{"compound": "ZrSc2Ir6Co3", "space_group": "C2/m", "method": "r²SCAN+rVV10", "remark": "doubtful: the cells may be in different spin or electronic states, so their differences needn't come from the stated change", "E_mix (ref. ZrIr2Co and ScIr2Co, both P4/mmm) [meV atom⁻¹]": -7.999}